- H$_3$PO$_4$-mediated Mo–O bond scission in the MoO$_3$ model cluster MoO$_2$(OH)-OMoO$_2$OH in water, 1 further explicit water, etchant at 1 mol/L, a path on which the metal first binds the new group: ωB97M-V/C-PCM//B3LYP-D4 (remark: this method missed its lab check; the change with temperature is unreliable; the metal has fewer neighbors than in many solids, so may react far more easily than its film; the metal may hold too few waters; ωB97M-V's barriers on metals are below measured ones; forms with a further bridge, which can be much lower, were left out) log10 k (Eyring, per bond, k in s⁻¹, 80 °C, 1 M etchant) 5.7, log10 k (Eyring, per bond, k in s⁻¹, 160 °C, 1 M etchant) 7.2
- bare (110)-oriented tantalum surface, surface Ta atom (bonded to 10 Ta, and to O of the adsorbate; level with the adsorbate-free surface's top heavy atom; one of 4 alike) beside intact adsorbed Mo(CO)6, coverage 0.81 per nm²: r²SCAN ΔSCF on r²SCAN+rVV10 geometries (remark: its lab check passed, but had no case like this) binding energy of the Ta 4f7/2 photoemission line (zero at the Fermi level, calibrated using one measured line) 22.19 eV, Ta 4f7/2 relative binding energy (substrate line set to zero) 0.62 eV, Ta 4f7/2 core-level shift excluding final-state screening, relative to the same line of the substrate 0.75 eV, ΔBE_final(Ta 4f7/2) vs. substrate peak -0.13 eV
- otherwise adsorbate-free GaN(10$\bar{1}$0) surface, reaction NH3(g) + C2H5* → NH2* + C2H6(g) (exchange with a surface group; the molecule's H atom bonds to the surface group's C atom, and the rest of the molecule stays on the surface) at a surface Ga atom, a neighbouring N bears H, 1.32 nm² cell: r²SCAN+rVV10 zero-point energy correction to the activation energy from the adsorbed state -0.15 eV, difference in zero-point energy between the transition state and the separated reactants -0.02 eV, change in zero-point energy on adsorption, before reaction 0.13 eV, ZPE contribution to the overall reaction energy, with reactants and products both at infinite separation 0.06 eV
- reaction of MoO$_2$(OH)Br with H$_2$O to form MoO$_2$(OH)$_2$ and HBr in the gas phase: ωB97X-D3(BJ) bond length r(Mo–Br) (reactant 1, reacting bond) 2.40 Å, Mo–Br Mayer bond order in the first reactant (reacting bond) 0.99, Mo partial charge in the first reactant (Hirshfeld scheme) 0.93 e, R_H–O (reacting bond in reactant 2) 0.96 Å, Mayer bond order (MBO) of the reactive H–O bond in the second reactant 1.00
- gaseous AuCl(CO), name: carbonylchlorogold: binary-encounter-Bethe (BEB) theory on G0W0 levels//ωB97X-D3(BJ) (remark: not checked against measurements) electron-impact TICS at 100 eV 12.1 Å², electron-impact TICS at 200 eV 9.91 Å², electron-impact TICS at 500 eV 5.99 Å², electron-impact TICS at 1000 eV 3.67 Å²
- thermal ALD of CuAl on Al/Cu-terminated η2-CuAl(001) (axes b < c < a) from [Cu(iPr-amd)]2, then Al(CH3)3, then H2, doses: 10 Pa for 2 s then 100 Pa for 10 s then 100 Pa for 10 s, with 5 s purges, iPr-amd: N,N'-diisopropylacetamidinate: a mean-field microkinetic model on r²SCAN+rVV10//rev-vdW-DF2 (worse than guessing on published processes) (remark: this model missed its lab check; growth from the precursor alone may be false; the precursor already loosens a ligand as it lands; the model has no sink for the precursor's carbon, so any that stays limits growth; saturation is unsure, as dense layers rebuild the surface; no growth of CuAl, with solid C favoured; that may be false, as this functional puts deposition too far uphill) net Al GPC at 200 °C 0.00 atoms/nm², net Cu GPC at 200 °C 0.00 atoms/nm²
- amorphous InGaO_x (In/Ga = 3/1), In atom (bonded to 5 O; 3.67 Å from the defect) at interstitial H (charge -1; as H on metal; nearest metals In at 1.9 Å, In at 2.0 Å, Ga at 2.7 Å, In at 3.2 Å and In at 3.2 Å): LAK on r²SCAN geometries (remark: such values missed their lab check, which had only other elements; a learned potential made the glass; usually not the lowest form at this charge; includes a lasting rearrangement of the glass; the sign means little, as η is near 1) ¹¹⁵In quadrupolar coupling constant C_Q -277 MHz
- the reactant complex of the gas-phase ligand exchange ScHCl2 + SiH4 → ScH2Cl + SiH3Cl, singlet: r²SCAN-D4//ωB97X-D3(BJ) (remark: not checked against measurements) ΔH_298 with respect to the isolated reactants -38.9 kJ mol⁻¹
- interstitial H near the interface of Si3N4 on the polar faces of GaN, 2.3 Å into the GaN from interface 1, the Ga face, (0001), of GaN against Si3N4, bonded to 1 N at charge +1, bonded to 2 Ga at charge -1: TASK (remark: one site in one model; shallow levels aren't counted) equilibrium charge state with E$_F$ = E$_{VBM}$ of GaN 1 e, stable charge q at the GaN conduction-band edge Fermi level position -1 e
- amorphous GaZnO_x (Ga/Zn = 2/1), O atom (bonded to 2 Ga and 1 Zn at 1.86 to 2.09 Å), defect-free, quenched sample 3: LAK on r²SCAN geometries (remark: such values missed their lab check; a learned potential made the glass) oxygen-17 quadrupolar coupling C_Q 4.66 MHz
- amorphous In-Ga oxide (In:Ga = 1:2), O atom (neighbours Ga at 1.82 Å (which has 4 O), In at 2.21 Å (7 O), In at 2.22 Å (5 O); 2.97 Å from the defect) at an O vacancy (charge 0; the missing O was bonded to 1 In and 2 Ga; nearest metals In at 1.7 Å, Ga at 1.8 Å, Ga at 2.8 Å, Ga at 3.1 Å and In at 3.3 Å): r²SCAN with a full core hole (remark: such values missed their lab check; a learned potential made the glass; includes a lasting rearrangement of the glass) O K-edge XAS onset shift vs. the same atom in the defect-free structure -0.54 eV, O K-edge absorption centroid shift relative to the same atom without the defect 0.00 eV
- rhombohedral lanthanum aluminium oxide, P$_{La}$: r²SCAN net atomic charge of P from Bader analysis, defect charge state +2 3.85 e, net atomic charge of P from Bader analysis, defect charge state 0 2.25 e